amorphous SiO2 with 4.1 OH per nm², band of the bend of CH bonded to two C (mixed with the C-C stretch of CH bonded to two C; the 2nd highest in wavenumber of 6 such; one mode per cell) at the reacting site after the step O-H* + SiPh(OMe)3 → O-SiPh(OMe)2* + MeOH, 1.5 nm² cell
functional: PBEsol
remark: such values missed their lab check in r2SCAN+rVV10; one small patch, and a learned potential made the glass; the product may have lower forms
harmonic wavenumber: 1415 cm-1

Si(001)-2×1 with all other surface sites capped by H, band of the bend of SiH bonded to Cl and two Si (the lower in wavenumber of 2 such; one mode per cell) at the reacting site before the step Cl* + H* → HCl(g) (with one atom from each of two neighbouring top atoms that aren't dimerised (SiH-Cl and GeH-H); each site atom also has an outer H), slab model with a cell area of 2.4 nm²
functional: r²SCAN+rVV10
harmonic wavenumber: 653 cm-1
harmonic wavenumber with D in place of H: 485 cm-1